Simulation summary

1. Cd4ZnHgSe5Te (space group No. 8), [001] axis strained uniaxially by +1.5%: r²SCAN strain-induced change in total energy 0.784 meV atom⁻¹, tension-positive uniaxial stress 0.614 GPa
2. CaFeNiSi2 (space group No. 119), -1% equibiaxial strain in (001): r²SCAN strain-induced change in total energy 2.582 meV atom⁻¹, mean in-plane normal stress in the tension-positive convention -2.765 GPa
3. ordered InP0.5As0.5 (space group No. 6), +1.6% equibiaxial strain in (001): GGA-PBEsol strain-induced change in total energy 4.559 meV atom⁻¹, mean in-plane normal stress in the tension-positive convention 1.746 GPa
4. Ga3B3As4Sb2 (space group No. 156), -2.4% equibiaxial strain in (0001): GGA-PBEsol strain-induced change in total energy 10.90 meV atom⁻¹, mean in-plane normal stress in the tension-positive convention -3.799 GPa
5. MgLa2SiO6 (space group R-3), -3.6% biaxial strain in the (0001) plane, other dimensions held: PET-OMat-S (machine-learned potential) strain-induced change in total energy 39.22 meV atom⁻¹, mean in-plane normal stress in the tension-positive convention -16.60 GPa
6. CaAuAs (space group No. 187), [1-100] axis strained uniaxially by +1.2%: MACE-MPA-0 (machine-learned potential) strain-induced change in total energy 0.894 meV atom⁻¹, tension-positive uniaxial stress 1.026 GPa
7. WZ indium(III) phosphide, -2.4% equibiaxial strain in (10-10): GGA-PBEsol strain-induced change in total energy 11.68 meV atom⁻¹, mean in-plane normal stress in the tension-positive convention -3.113 GPa
8. PtAg3Cu4 (space group Pmm2), +0.5% biaxial strain in the (100) plane: EAM (force field) strain-induced change in total energy 0.170 meV atom⁻¹, mean in-plane normal stress in the tension-positive convention 0.364 GPa
9. Ba2Pd6GaAs (space group No. 166), [0001] axis strained by -1.5%, remaining dimensions unchanged: MACE-MPA-0 (machine-learned potential) strain-induced change in total energy 1.277 meV atom⁻¹, tension-positive uniaxial stress -1.222 GPa
10. HfCoGe (space group No. 62), [010] axis strained uniaxially by +0.5%: PET-OMAD-S (machine-learned potential) strain-induced change in total energy 0.136 meV atom⁻¹, tension-positive uniaxial stress 0.630 GPa
11. YBO2Se (space group Cmc21), +1.2% uniaxial strain along [010]: SG4 strain-induced change in total energy 0.438 meV atom⁻¹, tension-positive uniaxial stress 0.732 GPa
12. Pb7SSe4Te2 (space group No. 166), [11-20] axis strained uniaxially by +1.6%: GGA-PBEsol strain-induced change in total energy 1.235 meV atom⁻¹, tension-positive uniaxial stress 0.866 GPa
13. TaAs (space group I41md), +1.8% shear strain between [110] and [001]: LDA strain-induced change in total energy 1.540 meV atom⁻¹, shear stress 1.617 GPa
14. CuAuInAlTe4 (space group No. 82), -0.8% equibiaxial strain in (110): optPBE-vdW strain-induced change in total energy 1.008 meV atom⁻¹, mean in-plane normal stress in the tension-positive convention -0.618 GPa
15. BaPb3 (space group No. 166), [0001] axis strained uniaxially by +0.75%: GGA-PBEsol (remark: doubtful) strain-induced change in total energy 0.313 meV atom⁻¹
16. Hf2Sn3S2Se8 (space group P3m1), +4.5% biaxial strain in the (0001) plane, other dimensions held: PET-MAD-S 1.6+D3(BJ) (machine-learned potential) strain-induced change in total energy 42.44 meV atom⁻¹, mean in-plane normal stress in the tension-positive convention 5.439 GPa
17. Co8Pt (space group No. 139), [110] axis strained uniaxially by -0.5%: MACE-MPA-0 (machine-learned potential) strain-induced change in total energy 0.179 meV atom⁻¹, tension-positive uniaxial stress -0.992 GPa
18. Sr2MgPd4Sb3 (space group No. 115), +2.4% equibiaxial strain in (100): PET-MAD-S 1.6 (machine-learned potential) strain-induced change in total energy 10.52 meV atom⁻¹, mean in-plane normal stress in the tension-positive convention 2.967 GPa
19. C40 chromium disilicide (space group No. 180), (0001) biaxial strain, ε∥ = +1.5%, ε⊥ = 0: WC strain-induced change in total energy 7.449 meV atom⁻¹, mean in-plane normal stress in the tension-positive convention 6.779 GPa
20. tetragonal copper cadmium germanium selenide, (100) biaxial strain, ε∥ = -4.5%, ε⊥ = 0: PET-OMat-S+D3(BJ) (machine-learned potential) strain-induced change in total energy 42.74 meV atom⁻¹, mean in-plane normal stress in the tension-positive convention -7.309 GPa
21. ZrNbFe2P2 (space group No. 31), +3% shear, axes [001] and [010]: MACE-MPA-0 (machine-learned potential) strain-induced change in total energy 4.883 meV atom⁻¹, shear stress 3.896 GPa
22. CuCr5Se8 (space group No. 216), +1.2% equibiaxial strain in (001): MACE-MPA-0 (machine-learned potential) strain-induced change in total energy 1.411 meV atom⁻¹, mean in-plane normal stress in the tension-positive convention 0.887 GPa
23. ErTiSi (space group No. 129), +2.4% equibiaxial strain in (110): MACE-MPA-0 (machine-learned potential) strain-induced change in total energy 17.01 meV atom⁻¹, mean in-plane normal stress in the tension-positive convention 5.311 GPa
24. HfZr2Se6 (space group No. 163), +2% equibiaxial strain in (0001): rev-vdW-DF2 strain-induced change in total energy 7.720 meV atom⁻¹, mean in-plane normal stress in the tension-positive convention 2.441 GPa